* PtPdNi2 (R-3m), (11-20) surface, 4.0 Å film: PBEsol surface energy per unit area 2.24 J m-2
* AgPd2Sc2 (P4/mbm), (100) surface plane, 11.0 Å film: PET-OMAD-S (machine-learned potential) surface energy per unit area 1.49 J m-2
* Pd3Se (Cmcm), (100) surface plane, 3.8 Å film: HISS (remark: doubtful: it includes the strain energy of another functional's geometry) surface energy per unit area 1.24 J m-2
* Ni2Fe (P-62m), (10-10) surface plane, 5.9 Å film: HSE06 (remark: doubtful: it includes the strain energy of another functional's geometry) surface energy per unit area 1.96 J m-2
* AlZn2Ba (R3m), (11-20) surface plane, 4.3 Å film: HSE06 (remark: doubtful: it includes the strain energy of another functional's geometry) surface energy per unit area 0.64 J m-2
* Ti5Zn2Al (I4/mmm), (100) surface, 5.9 Å film: PET-MAD-S 1.6 (machine-learned potential) surface energy per unit area 2.04 J m-2
* Cu7Ag2 (Immm), (110) surface plane, 6.3 Å film: LDA (remark: doubtful: it includes the strain energy of another functional's geometry) surface energy per unit area 1.56 J m-2
* BaAu2GaAl (I-4m2), (100) surface, 4.5 Å film: SG4 (remark: doubtful: it includes the strain energy of another functional's geometry) surface energy per unit area 0.95 J m-2
* ordered Sr0.5Ca0.5AuZn (P-3m1), (11-20) surface plane, 4.5 Å film: HSE06 (remark: doubtful: it includes the strain energy of another functional's geometry) surface energy per unit area 0.75 J m-2
* MnWTa2 (Pmma), (100) surface plane, 8.9 Å film: HISS+SOC (remark: doubtful: it includes the strain energy of another functional's geometry) surface energy per unit area 3.51 J m-2
* IrPTe (Pmn21), (100) surface plane, 9.6 Å film: WC (remark: doubtful: it includes the strain energy of another functional's geometry) surface energy per unit area 1.57 J m-2
* VTlK2Se4 (I-42m), (001) surface plane, 7.6 Å film: r2SCAN surface energy per unit area 0.19 J m-2
* AlGaTe3 (Cc), (010) surface plane, 18.9 Å film: LDA (remark: doubtful: it includes the strain energy of another functional's geometry) surface energy per unit area 0.43 J m-2
* InCu5 (P-62m), (10-10) surface plane, 11.9 Å film: SG4 (remark: doubtful: it includes the strain energy of another functional's geometry) surface energy per unit area 1.77 J m-2
* Ir2RuSi2 (P-3m1), (0001) surface plane, 10.2 Å film: r2SCAN surface energy per unit area 2.21 J m-2
* Ca2MnBiO6 (C2/m), (010) surface, 5.6 Å film: MACE-MPA-0 (machine-learned potential) (remark: not the ground state) surface energy per unit area 0.85 J m-2
* avogadrite (KBF4) (Pnma), (100) surface, 4.3 Å film: r2SCAN+rVV10 surface energy per unit area 0.27 J m-2
* CuCoTi6 (I4/mmm), (100) surface plane, 4.2 Å film: PET-OMat-S (machine-learned potential) surface energy per unit area 1.46 J m-2
* Al4AuSc5 (P4/mmm), (110) surface plane, 9.5 Å film: r2SCAN surface energy per unit area 1.34 J m-2
* In3AuTi4 (P4/mmm), (110) surface plane, 10.4 Å film: HISS (remark: doubtful: it includes the strain energy of another functional's geometry) surface energy per unit area 1.53 J m-2
* Cd3S2Te (P3m1), (11-20) surface, 10.7 Å film: Stillinger-Weber (force field) surface energy per unit area 0.71 J m-2
* PdZrSb (Pnma), (001) surface plane, 15.8 Å film: PBEsol surface energy per unit area 1.64 J m-2
* Cd4ZnTe5 (I-4), (100) surface, 15.2 Å film: PBEsol surface energy per unit area 0.51 J m-2
* WCaO4 (I41/amd), (100) surface plane, 7.4 Å film: r2SCAN surface energy per unit area 0.42 J m-2